First-principles data

According to optB88-vdW//r2SCAN+rVV10, the reaction C6H11O* + H2 → C6H12O + H* at a full inhibitor layer of 3-hexyne (bound by hexyne + H* → C6H11*; 2.8 per nm²) on Cu2O(100) with 5.6 bridging OH per nm² (a model of copper's native oxide) (1.43 nm² cell) (remark: r2SCAN+rVV10 missed its lab check on layers' densities and losses; the gaseous product is hardly bound there) has a reaction energy with the products still adsorbed, referenced to the separated reactants of 0.80 eV.